Simulation summary

Crystal & Symmetry & System & Functional & Remark & Result \\
\hline
the aqueous cleavage of the Si-O bond of Si(OSi(OH)3)F2-OSi(OH)3 (a cluster model of SiO2) by H3PO4 & - & 3 further explicit waters, etchant at 1 mol/L, associative path & LC-ωPBE-D3(BJ)/SMD//B3LYP-D4 & this method missed its lab check & complexation free energy at 25 °C (reactant complex minus separated reactants) 16.5 kJ/mol; free energy of the adduct intermediate relative to the isolated reactants at 25 °C 15.5 kJ/mol; Gibbs free energy of TS2 (Si–O bond cleavage with 2 H transfers) relative to the separated reactants at 25 °C 43.4 kJ/mol; relative Gibbs energy of the post-reaction complex (25 °C, separated reactants as zero) 29.2 kJ/mol \\
cobalt disilicide & Fm-3m, No. 225 & randomly distributed B_Si substitutional defects, mean over directions with stationary atoms, defect-to-lattice-site ratio 2.9:100, or 4% of the silicon positions & r²SCAN + Kubo-Greenwood on PBEsol geometries & not checked against measurements & electrical resistivity in the T → 0 limit 63.0 μΩ-cm; residual electrical resistivity normalized by defect concentration 22 μΩ cm per % of sites \\
gaseous HfCl2(NMe2) & - & name: dichloro(dimethylamido)hafnium & ωB97M-V without VV10//ωB97X-D3(BJ) & - & dipole moment 3.03 D \\
the gas-phase reaction ReI6 → ReI5 + I & - & - & a collision-limit estimate on PBE0-D3(BJ) & not checked against measurements; the functionals disagree widely; a species has a lower, rearranged form; at the collision or kT/h limit & log10 of an upper bound on the high-pressure rate constant in s⁻¹ at 300 °C 13.1; log10 of an upper bound on the high-pressure rate constant in s⁻¹ at 400 °C 13.1 \\
aqueous conversion of [Ni(HPO4)(H2O)5] (octahedral, triplet, ligand bound by 1 phosphoryl O, protonated at phosphoryl O) to [Ni(HPO4)(H2O)4] (octahedral, triplet, ligand bound by 2 phosphoryl O, protonated at phosphoryl O) & - & balanced by liquid water; ligand, in any protonation state: phosphate & r²SCAN-D4/SMD//B3LYP-D4 with no outer waters & not checked against measurements & Gibbs energy change under standard-state conditions at 25 °C 17.9 kJ/mol \\
reaction Mo(OH)* + H* → Mo* + H2O* on Mo/N-terminated β-Mo2N(001) & - & - & harmonic transition-state theory on rev-vdW-DF2 & this method missed its lab check on barriers; the saddle is only one stage's, and another may be higher; a much lower path may exist; DFT didn't follow the whole path & log10(kf/s⁻¹) at 200 °C, per site at unit coverages -10.0; log10(kf/s⁻¹) at 300 °C, per site at unit coverages -6.2; log10(kf/s⁻¹) at 400 °C, per site at unit coverages -3.6; 300 °C reverse rate constant per site at unit coverages, log10(k/s⁻¹) 7.4 \\
amorphous In-Ga-Zn oxide (In:Ga:Zn = 4:2:3) & - & O atom (bonded to 3 In; 3.84 Å from the defect) at an O vacancy (charge 0; the missing O was bonded to 3 In; nearest metals In at 1.6 Å, In at 2.0 Å, In at 2.2 Å, Ga at 3.0 Å and Zn at 3.2 Å) & r²SCAN & not checked against measurements; a learned potential made the glass; with the core hole its sign may differ & O 1s binding energy shift in the initial-state approximation, relative to the O mean in the pristine film -0.32 eV; defect-induced initial-state shift in the O 1s binding energy of the same atom -0.07 eV \\
amorphous In-Zn mixed oxide with a molar In-to-Zn ratio of 1:3 & - & O atom (bonded to 1 In and 2 Zn; 3.86 Å from the defect) at interstitial H (charge -1; as a hydroxyl; nearest metals Zn at 2.2 Å, Zn at 2.4 Å, Zn at 2.4 Å, In at 2.6 Å and Zn at 2.7 Å) & r²SCAN & such values missed their lab check; a learned potential made the glass; it may ionize in a larger cell; metals trap two of the electrons, and in HSE06 such forms are almost never as stable as charge +1; includes a lasting rearrangement of the glass & ¹⁷O quadrupole coupling C_Q (eQV_zz/h) 2.85 MHz; electric field gradient asymmetry parameter 0.60 \\
gas-phase reaction Mo(NtBu)2(NH2)2 → Mo(NtBu)2(NH2) + NH2 & - & - & CCSD(T)//PBE0-D3(BJ) & not checked against measurements & bond dissociation enthalpy at 298 K 348.9 kJ/mol \\
Pd8Al21 & I41/a, No. 88 & - & r²SCAN+rVV10//rev-vdW-DF2 & counts from a falsely ferromagnetic state of an element & harmonic formation enthalpy at 298 K -0.549 eV atom⁻¹ \\
reduced-density amorphous InGaZnO4 (ρ = 4.75 g cm⁻³) & - & O atom (bonded to 3 In and 1 Zn; 3.76 Å from the defect) at an O vacancy (charge +2; the missing O was bonded to 1 In and 2 Ga; nearest metals Ga at 1.9 Å, Ga at 2.0 Å, In at 2.4 Å, Ga at 3.3 Å and Ga at 3.5 Å) & LAK on r²SCAN geometries & such values missed their lab check; a learned potential made the glass & ¹⁷O quadrupole coupling C_Q (eQV_zz/h) 2.69 MHz \\
AlH2Cl adsorbed on W(110) & - & - & optB88-vdW//rev-vdW-DF2 & the same calculation in rev-vdW-DF2 missed its lab check on binding energies; some starts fell apart, so it may be short-lived & Gibbs adsorption energy within the harmonic approximation at 200 °C and 10 Pa -2.00 eV; Gibbs adsorption energy within the harmonic approximation at 300 °C and 10 Pa -1.75 eV; Gibbs adsorption energy within the harmonic approximation at 400 °C and 10 Pa -1.50 eV \\